We ran rev-vdW-DF2 on the band of the O-H stretch of weakly hydrogen-bonded OH bonded to Si (the lower in wavenumber of 2 such; one mode per cell) at the reacting site before the step Hf-O-H* + TiCl4 → Hf-O-TiCl3* + HCl (earlier: HfCl4 binds at O-H and loses Cl as HCl, then H2O replaces the grafted group's Cl with OH, releasing HCl (three times)) on α-cristobalite SiO2(101) with a single-silanol density of 4.9 nm⁻² (cell area 1.6 nm²) (remark: such values missed their lab check in r2SCAN+rVV10) and found that its harmonic wavenumber is 3530 cm-1.